Simulation summary

According to r2SCAN+rVV10, ordered Mg$_{0.5}$Zn$_{0.5}$Se (space group Cm) has a formation energy per atom of -1.12 eV atom⁻¹.

At the r2SCAN+rVV10 level, In$_{3}$SCl$_{7}$ (space group P3m1) shows a formation energy per atom of -1.34 eV atom⁻¹.